First-principles data

Calculations on empressite (AgTe) (gap: HSE06, wavelength: 589, thickness: 30) with an independent-particle absorption spectrum with spin-orbit coupling (r2SCAN, with HSE06's shift) yield a calculated optical absorption edge minus bandgap (with SOC) of 0.01 eV, a real part of the complex refractive index at 589 nm including spin-orbit effects of 3.92 and a birefringence Δn at 589 nm including spin-orbit coupling of 0.234.